Computed values

DFT (r2SCAN) gives MgTaCo₂ intermetallic in P4/mmm (+0.8% biaxial strain in the (001) plane) a calculated band gap of 0.0 eV. DFT-PBEsol predicts that ordered PbSi₀.₅Ge₁.₅ in Cm (at 6 GPa) has a calculated band gap of 0.0 eV.